Calculated properties

crystal; space group; functional; remark; energy relative to the composition-weighted average of WMoTe4 and NbMoTe4 in their P-6m2 forms [meV atom⁻¹]
NbWMo2Te8; P-6m2; DFT (LDA); doubtful: it includes the strain energy of another functional's geometry; 2.519